Calculated properties

- a-InGaZnO4 (low density, 5.53 g/cc), O atom (bonded to 1 In, 1 Ga and 1 Zn; 3.20 Å from the defect) at an O vacancy holding one H (charge +1; as H on metal; the missing O was bonded to 1 In, 1 Ga and 1 Zn; nearest metals Zn at 1.9 Å, In at 2.1 Å, Ga at 2.7 Å, Zn at 3.4 Å and Zn at 3.4 Å): LAK on r2SCAN geometries (remark: such values missed their lab check; a learned potential made the glass; includes a lasting rearrangement of the glass) quadrupole coupling C_Q of ¹⁷O 5.16 MHz